Computed values

We ran DFT-r2SCAN on cubic ScNi2Zn (Fm-3m) and found that its closest Ni–Zn contact distance is 2.59 Å and its closest Sc–Ni contact distance is 2.59 Å.

We ran r2SCAN+rVV10 on TeO2F2 (P4/mmm) and found that its closest Te–F contact distance is 1.84 Å and its closest Te–O contact distance is 1.87 Å.

We ran DFT-r2SCAN on tetragonal FeCuSn4 (I4/mcm) and found that its closest Fe–Sn contact distance is 2.78 Å and its closest Fe–Cu contact distance is 2.82 Å.

We ran DFT-r2SCAN on K2Zn3S4 (Ibam) and found that its closest Zn–S contact distance is 2.31 Å and its closest K–S contact distance is 3.31 Å.

We ran DFT-r2SCAN on double perovskite Cs2KAgF6 and found that its closest Ag–F contact distance is 2.08 Å, its closest K–F contact distance is 2.53 Å and its closest Cs–F contact distance is 3.26 Å.

When orthorhombic NiPt5Al2 (Pbam) is calculated with DFT-r2SCAN, the closest Ni–Pt contact distance is 2.60 Å and the closest Pt–Al contact distance is 2.61 Å.

We ran DFT-r2SCAN on hexagonal La5Pb3Sb (P6_3/mcm) and found that its closest La–Sb contact distance is 3.13 Å and its closest La–Pb contact distance is 3.42 Å.

We ran DFT-r2SCAN on orthorhombic NaHoSiO4 (Pnma) and found that its closest Si–O contact distance is 1.61 Å, its closest Ho–O contact distance is 2.20 Å and its closest Na–O contact distance is 2.37 Å.